{"formula": "Ta₃Nb₄Ru₇", "sg": "P4mm", "case": "biaxial ε∥ = +2.25%, (001) plane", "xc": "PBE", "out-of-plane strain normal to (001) [%]": -2.785}
{"formula": "CrNbAs₂Cl₂", "sg": "P6̄m2", "xc": "rev-vdW-DF2", "average DOS within approximately ±0.4 eV of the Fermi level [states/eV per atom]": 0.377}